First-principles data

Compound & Space group & Case & Method & Remark & Result \\
\hline
(1 0 0)-oriented Ba$_2$Gd(BO$_3$)$_2$Cl surface & P2$_1$/m & top layer O, then Ba, from the bulk band edges & HSE06 & - & ionization potential 6.63 eV \\
SrAl2Sb2O7 & R32 & Li on Sr's site, in the growth that favours it most & r2SCAN with HSE06 band edges & further charges may be stable & formation energy with Fermi level at valence band top (charge 0) 3.49 eV; formation energy with Fermi level at valence band top (charge -1) 4.72 eV \\